DFT results

1. La2GeTe7 (space group Cmm2): vdW-DF-cx formation energy -0.88 eV per atom
2. ScAlCO (space group P63mc): r2SCAN+rVV10 formation energy -1.96 eV per atom
3. MnCr2O4 (space group Fd-3m): r2SCAN+U formation energy -2.34 eV per atom
4. PaN (space group Fm-3m): DFT (r2SCAN) formation energy -1.79 eV per atom
5. In2O3 (space group C2/m), ISPIN = 1: DFT (r2SCAN) formation energy -1.77 eV per atom; vs measured: In2O3 (Ia-3): formation enthalpy -221.5 kcal/mol (298 K)
6. ordered Sn0.75Ge0.25Se2 (space group P-3m1): r2SCAN+rVV10 formation energy -0.36 eV per atom
7. Ca2Ni3O8 (space group C2/m): r2SCAN+U+rVV10 formation energy -1.58 eV per atom
8. skutterudite Ge3Ir2Se3: DFT (r2SCAN) formation energy -0.52 eV per atom
9. LiHo2O3 (space group Immm): DFT (r2SCAN) formation energy -3.18 eV per atom
10. TiTaB2 (space group Pmmm): DFT (r2SCAN) formation energy -0.85 eV per atom
11. K3TlZn2Si2Te8 (space group P222): hybrid DFT (HSE06) formation energy -0.63 eV per atom
12. TcAlSi (space group P4/nmm): HSEsol formation energy -0.83 eV per atom
13. MgZr4N6 (space group C2/m): DFT (r2SCAN) formation energy -1.73 eV per atom
14. Tm4As3S3 (space group P4mm): DFT (r2SCAN) formation energy -1.87 eV per atom
15. Lu2NiP2 (space group P-4m2): DFT (r2SCAN) formation energy -1.37 eV per atom
16. TiIn2 (space group P6/mmm): optB86b-vdW formation energy 0.07 eV per atom
17. ScWMoB6 (space group Pbam): DFT (r2SCAN) formation energy -0.53 eV per atom
18. SrZn2Sb2 (space group P4/nmm): r2SCAN+rVV10 formation energy -0.46 eV per atom
19. TlAgZn2As2S6 (space group I222): DFT (r2SCAN) formation energy -0.49 eV per atom
20. Hf2Pt2InSb (space group I-42d): r2SCAN+rVV10 formation energy -1.02 eV per atom
21. LiInGa2 (space group P4/mmm): DFT (r2SCAN) formation energy -0.14 eV per atom
22. Ta4Ru2C (space group Fd-3m): DFT (r2SCAN) formation energy -0.48 eV per atom
23. CuAu3Ga2Al2Te8 (space group P-4): DFT (r2SCAN) formation energy -0.33 eV per atom
24. BePdO3 (space group R-3c): DFT (r2SCAN) formation energy -1.32 eV per atom
25. Cs2TlInAs2 (space group Ibam): r2SCAN+rVV10 formation energy -0.49 eV per atom
26. Y2GaAl5 (space group I4/mmm): DFT (r2SCAN) formation energy -0.45 eV per atom
27. CdZnAsI (space group Pna21): r2SCAN+rVV10 formation energy -0.36 eV per atom
28. Cu2MgTiO4 (space group P2/m): r2SCAN+U formation energy -2.23 eV per atom
29. Na3AgCu4O8 (space group C2/m): r2SCAN+U formation energy -0.97 eV per atom
30. Ta2NiS6 (space group P-3m1): r2SCAN+rVV10 formation energy -0.92 eV per atom
31. Na5Pr4Ge4O16F (space group I-4): DFT (r2SCAN) formation energy -2.61 eV per atom
32. FeZrTe (space group F-43m): DFT (PBEsol) formation energy -0.62 eV per atom